Computed values

Within GGA-PBEsol, monoclinic LaCuS2 (P2_1/c, no. 14) (at 8 GPa) is found to have a me* of 0.43 m0.
YLuSi2O7 (C2) (-0.8% uniaxial strain along [001]) was studied in GGA-PBE, where its me* equals 0.51 m0.
Within PW91, orthorhombic KScTi2O6 (Amm2, no. 38) (remark: doubtful) is found to have a me* of 2.07 m0.
tetragonal Al3PAs2 (I-4m2, no. 119) was studied in GGA-PBEsol (remark: doubtful), where its me* equals 0.31 m0.